Hf diffusion along the coincidence interface of Cu(111) with N-terminated TiN(111), matched at 4:3 surface cells, rotated by 30°, TiN strained by -2.4% and -2.4% | r2SCAN meta-GGA (remark: this method missed its lab check; an idealized interface) | ΔE for moving the solute from its most stable bulk Cu site to the segregation site (negative = downhill): -2.79 eV
Ag diffusion along the coincidence interface of Cu(111) with Ru(0001), matched at 13:12 surface cells, rotated by 16.1°, Ru strained by -2.7% and -2.7% | RPBE (remark: the same calculation in r2SCAN missed its lab check; an idealized interface) | ΔE for moving the solute from its most stable bulk Cu site to the segregation site (negative = downhill): -0.09 eV
Zr diffusion along the coincidence interface of Cu(111) with C-terminated 3C-SiC(-1-1-1), matched at 13:9 surface cells, rotated by 13.9°, SiC strained by -1.4% and -1.4% | RPBE (remark: the same calculation in r2SCAN missed its lab check; an idealized interface) | ΔE for moving the solute from its most stable bulk Cu site to the segregation site (negative = downhill): -1.95 eV
Cl diffusion along the Σ7 (111) twist grain boundary in fcc Cu | r2SCAN meta-GGA (remark: this method missed its lab check) | ΔE for moving the solute from its most stable bulk Cu site to the segregation site (negative = downhill): -0.60 eV